Calculated properties

[r2SCAN] half-Heusler ScAuSn (F-43m): r2SCAN electron-phonon coupling constant λ at a doping of 0.05 holes per atom = 0.112, r2SCAN ω_ln for hole doping of 0.05 per atom = 16.6 meV, superconducting T_c from an anisotropic r2SCAN calculation at a hole concentration of 0.05 per atom = 0.0 K, r2SCAN superconducting transition temperature at a doping of 0.05 holes per atom = 0.0 K
[r2SCAN] BaAs2 (Pc, #7): r2SCAN electron-phonon coupling constant λ at a doping of 0.05 holes per atom = 1.126, r2SCAN ω_ln for hole doping of 0.05 per atom = 8.3 meV, superconducting T_c from an anisotropic r2SCAN calculation at a hole concentration of 0.05 per atom = 8.8 K, r2SCAN superconducting transition temperature at a doping of 0.05 holes per atom = 8.1 K